Q: What does DFT-r2SCAN give for an O atom (bonded to 1 In, 1 Ga and 2 Zn; 3.17 Å from the defect) at interstitial H (charge -1; as a hydroxyl; nearest metals Ga at 2.4 Å, Zn at 2.5 Å, Ga at 2.5 Å, Zn at 2.7 Å and Zn at 2.8 Å) in a-InGaZnO4 cooled at a rate of 3 × 10¹² K/s (remark: such values missed their lab check; a learned potential made the glass; it may ionize in a larger cell; metals trap two of the electrons, and in HSE06 such forms are almost never as stable as charge +1; includes a lasting rearrangement of the glass)?
A: The C_Q(¹⁷O) is 1.79 MHz and the electric field gradient asymmetry parameter is 0.44.

Task: estimate the r2SCAN+rVV10 on r2SCAN geometries result for amorphous SiO2 with one OH group to six Si, containing one interstitial Mg atom (Fermi level in the centre of the gap) (remark: not checked against measurements; the glass is a bond-switching model).
Answer: preferred charge state 2 e

Q: What does scalar-relativistic r2SCAN give for a free pair of neutral beryllium and niobium atoms (different orbitals for different spins, lowest state found)?
A: The net number of unpaired spins at a separation of 0.35 Å is 3, the net number of unpaired spins at a separation of 0.4 Å is 3, the net number of unpaired spins at a separation of 0.45 Å is 1, the net number of unpaired spins at a separation of 0.5 Å is 1, the net number of unpaired spins at a separation of 0.6 Å is 1 and the net number of unpaired spins at a separation of 0.7 Å is 1.

Task: estimate the DFT-r2SCAN result for oxygen trapped by the aluminum vacancy in tetragonal Al2Cu (space group I4/mcm) (O in 3-fold Al coordination) (remark: not checked against measurements).
Answer: E_b of interstitial O to the vacancy (no ZPE, E_b > 0 for attraction) 0.29 eV and E_b of interstitial O to the vacancy (with ZPE, E_b > 0 for attraction) 0.28 eV

Task: estimate the scalar-relativistic r2SCAN result for a free pair of neutral palladium and lead atoms (lowest-lying electronic state obtained).
Answer: energy of the next electron configuration found above the lowest at 2.4 Å separation 0.43 eV

Task: estimate the PBE0-D3(BJ)//ωB97X-D3(BJ) result for the gas-phase dissociative ionization e⁻ + Ru(C2Me2)(CO)4 → Ru(C2Me2)(CO)3 + CO⁺ + 2 e⁻ (C2Me2: 2-butyne) (remark: not checked against measurements).
Answer: thermochemical threshold E_th(0 K) 14.90 eV

Q: What does r2SCAN + Kubo-Greenwood on PBEsol geometries give for amorphous Mo3Si (melt-quenched, atoms at rest) (remark: this method missed its lab check on glasses; not fully relaxed; a learned potential made the glass)?
A: The ρ(T → 0) is 139 μΩ·cm.

Q: What does rev-vdW-DF2 give for Al(C2H5)3* + TaCl5* → Al(C2H5)3Cl* + TaCl4* on Al3Ta(110) (Al termination) (remark: this method puts whole depositions too far uphill; the program warned about an electronic state)?
A: The Δ_rE for separately adsorbed species is -0.67 eV.